{"formula": "Cr2AlB2 MAB phase", "case": "+1% biaxial strain in the (100) plane", "xc": "WC", "theoretical band gap [eV]": 0.00}
{"formula": "ordered LiTa0.5Nb0.5O3", "sg": "R3", "xc": "PBE", "lattice constant a [Å]": 5.190, "lattice constant c [Å]": 13.96, "density [g/cm³]": 5.868, "mean distance to the nearest neighbour [Å]": 1.938}
{"formula": "ordered Mg0.5Hg0.5S", "sg": "R3m", "case": "+3% biaxial strain in the (0001) plane, other dimensions held", "xc": "GLLB-SC", "theoretical band gap [eV]": 1.62}
{"formula": "K4CdP2", "sg": "R-3m", "xc": "r²SCAN", "remark": "doubtful", "static dielectric constant": 7.8}